Calculated properties

In-Ga-Zn oxide (amorphous, 3:1:1 metal atomic ratio), In atom (bonded to 5 O and 1 H; to 6 O without the defect; 2.32 Å from the defect) at an O vacancy holding one H (charge -1; as H on metal; the missing O was bonded to 3 In and 1 Ga; nearest metals Ga at 1.7 Å, In at 2.4 Å, In at 2.6 Å, In at 2.9 Å and In at 3.4 Å) by HSE06 on r2SCAN geometries (remark: such values missed their lab check, which had only other elements; a learned potential made the glass; it may ionize in a larger cell; metals trap two of the electrons, and in HSE06 such forms are almost never as stable as charge +1; includes a lasting rearrangement of the glass) → ¹¹⁵In C_Q -258 MHz
(Si2Ga)≡N• dangling bond near the Si$_{3}$N$_{4}$/polar GaN interfaces, interface 1, GaN (0001) (Ga face)/amorphous Si$_{3}$N$_{4}$, d = 1.4 Å into the Si$_{3}$N$_{4}$ by hybrid DFT (HSE06) (remark: one site in one model; this method missed its lab check) → isotropic 14N hyperfine parameter at the most spin-polarized atom in charge state 0 34.6 MHz
gas-phase dissociative electron attachment e⁻ + CuF(vtms) → CuF⁻ + SiMe3(vinyl), vtms: vinyltrimethylsilane by r2SCAN-D4//ωB97X-D3(BJ) (remark: not checked against measurements) → thermochemical threshold at 0 K 0.92 eV
SiH$_{4}$ on the hydrogen-terminated diamond (111) surface (one H per top-layer C atom), adsorbed as the whole molecule, 1.14 per square nanometre by r2SCAN+rVV10 (remark: not checked against measurements) → E$_{ad}$ (negative values indicate attraction to the surface) -0.17 eV